near-interfacial V_O in an amorphous ZrO2/SiO2 bilayer, both layers amorphous, 2.7 Å into the amorphous SiO2 from interface 2, at a site bonded to 2 Si
functional: DFT-HSE06
remark: one site in one model; this method missed its lab check
29Si isotropic hyperfine interaction at the main spin-bearing atom, charge state +1: -1120.5 MHz

substitutional N on the Si sublattice with added H, close to the interface of SiO2 on Si(001) (model 3), 0.8 Å into the amorphous SiO2 from interface 1
functional: DFT-HSE06
remark: one site in one model; the passivant doesn't stay bonded at the defect; its depth differs with its charge; this method missed its lab check
29Si isotropic hyperfine interaction at the main spin-bearing atom, charge state +1: -267.2 MHz

O vacancy near the SiO2/4H-SiC(1-100) interface, 2.0 Å into the amorphous SiO2 from interface 1, at a site bonded to 2 Si
functional: DFT-HSE06
remark: one site in one model; this method missed its lab check
29Si isotropic hyperfine interaction at the main spin-bearing atom, charge state +1: -225.6 MHz

N on Si's site with added H near the interface of SiO2 on Si0.75Ge0.25(001) strained to Si, 2.4 Å into the Si0.75Ge0.25 from interface 1
functional: DFT-HSE06
remark: one site in one model; this method missed its lab check
29Si isotropic hyperfine interaction at the main spin-bearing atom, charge state +1: -131.9 MHz